## OH-terminated monoclinic HfO₂(1̄11) (2.3 terminal and 2.3 bridging OH nm⁻²), (dimethylamino)trimethylsilane adsorbed, 1.31 nm² supercell
r2SCAN+rVV10 results
μ_cell(after adsorption) − μ_cell(before adsorption), positive for the positive end outward: 0.42 e Å
zero-point energy (ZPE) contribution to the adsorption energy: 0.12 eV
entropy of adsorption in the harmonic approximation at 250 °C and 1 bar: -225 J/(mol K)

## a-InGaZnO₄ (cooling rate 270 K/ps), O atom (bonded to 2 In, 1 Ga and 1 Zn at 1.89 to 2.28 Å), quenched sample no. 5, free of defects
r2SCAN with semicore states results
remark: such values missed their lab check; a learned potential made the glass
C_Q (e²qQ/h) of ¹⁷O: -1.47 MHz

## amorphous SiO₂ dried to 1.4 free OH per nm², with strained Si atoms exposed, reaction PH2(tBu) → PH2* + tBu* (opening one of the surface's Si-O bonds; PH2(tBu) = (tert-butyl)phosphine), 1.45 nm² supercell
r2SCAN+rVV10 results
remark: this method missed its lab check on barriers; one patch of a glass that a learned potential made; the slab has a lower form
barrier height measured from the adsorbed state: 1.93 eV
apparent barrier (transition state vs. separated reactants): 0.66 eV

## Si(100)-(2×1), with one Cl on each dimer atom, etch step (*Si)2(*SiCl)Si• + CH3Cl(g) → (*Si)2(*SiCl)SiCl + CH3(g) (the dangling bond taking Cl from CH3Cl), 1.18 nm² cell
transition-state theory on r2SCAN+rVV10 results
remark: this method missed its lab check on barriers; semilocal DFT tends to lower or remove radicals' barriers
log10 of the reaction rate per free site (s⁻¹) from the gas at 1 Torr and 25 °C: 3.5
log10 of the reaction rate per free site (s⁻¹) from the gas at 1 Torr and 250 °C: 3.2
log10 of the reaction rate per free site (s⁻¹) from the gas at 1 Torr and 600 °C: 3.3
log10 of the kinetic constant in s⁻¹ for the adsorbed molecule passing over the barrier at 25 °C: 9.4
log10 of the kinetic constant in s⁻¹ for the adsorbed molecule passing over the barrier at 250 °C: 10.7
log10 of the kinetic constant in s⁻¹ for the adsorbed molecule passing over the barrier at 600 °C: 11.4